Calculated properties

| Crystal | Symmetry | System | Method | Remark | Electron work function [eV] |
|---|---|---|---|---|---|
| (110)-oriented TaRuAu surface | I4mm | film thickness 7.0 Å | LAK | - | 4.76 |
| (110)-oriented WMoGe₂Si₂ surface | P4/mmm | film thickness 4.6 Å | r2SCAN | - | 4.44 |
| TaPt | Cmcm | (010) surface, 10.4 Å film | r2SCAN | - | 3.98 |
| (100)-oriented CaIrPtSi₂ surface | P4/nmm | film thickness 4.1 Å | r2SCAN | - | 4.11 |
| (10-10)-oriented Sc₂Ni₃Zn surface | P6₃/mmc | film thickness 12.9 Å | MGGAC | - | 3.56 |
| (110)-oriented TaSi₂C₃ surface | Cmc2₁ | film thickness 4.9 Å | r2SCAN | - | 3.39 |
| TaPt2Ni | Pmmn | (100) surface, 6.6 Å film | SG4 | - | 4.92 |
| (100)-oriented CaZnPtGe₂ surface | I-4m2 | film thickness 8.3 Å | r2SCAN+SOC | - | 3.99 |
| pyrite PdN2 | Pa-3 | (001) surface, 7.3 Å film | mBEEF | - | 4.27 |
| (100)-oriented Fe₂Co₅Ge surface | Pbam | film thickness 9.7 Å | PBEsol | - | 4.32 |
| HfTiVSe₆ | - | nanosheet | HSE06 | - | 6.16 |
| (001)-oriented YNiGe₂ surface | Cmcm | film thickness 8.3 Å | optPBE-vdW | - | 4.22 |
| (001)-oriented Ti₄PdS₈ surface | I-4m2 | film thickness 9.9 Å | r2SCAN | doubtful | 5.49 |
| (001)-oriented Ti₂Pd₅ surface | C2/c | film thickness 3.5 Å | r2SCAN | - | 3.92 |
| Pd2Ga2Al | - | (10-10) film, about 11 Å thick (on the ordered crystal's own axes) | HSE06 | - | 4.64 |
| (110)-oriented SrPtIn₄ surface | Cmcm | film thickness 4.4 Å | HSE06 | - | 3.73 |